Simulation summary

Calculations on the band of the skeletal bend at N bonded to two C and Hf (mixed with the skeletal bend at Hf bonded to N and three O; one mode per cell) at the reacting site after the step (O)2Hf(NEtMe)2* + H2O → (O)2Hf(NEtMe)(OH)* + HNEtMe (earlier: Hf(NEtMe)4 binds at O-H and loses NEtMe as HNEtMe, then the grafted group loses NEtMe as HNEtMe to another O-H) on amorphous SiO₂ surface model (OH coverage = 4.1 nm⁻²) (in-plane cell area of 1.5 nm²) with r²SCAN+rVV10 (remark: not checked against measurements; one small patch, and a learned potential made the glass; the product may have lower forms) yield an infrared intensity (per cell, field normal to the surface) of 0.0 km/mol.

Calculations on the band of the C-H stretch of CH3 bonded to N (the highest in wavenumber of 4 such; 2 modes per cell) at the reacting site after the step Ti(NMe2)4 → Ti(NMe2)3* + NMe2* on uncovered (0001) face of ruthenium (in-plane cell area of 1.0 nm²) with rev-vdW-DF2 (remark: not checked against measurements; the product may have lower forms) yield an infrared intensity (per cell, field normal to the surface) of 0.8 km/mol.